DFT results

tetragonal GaAl₂PAs₂ in I-4m2; PET-MAD-S 1.6 (machine-learned potential); formation energy from the elements: -0.59 eV atom⁻¹
tetragonal Sr₂SnNbO₆ in P4/mmm; BLYP; formation energy from the elements: -2.62 eV atom⁻¹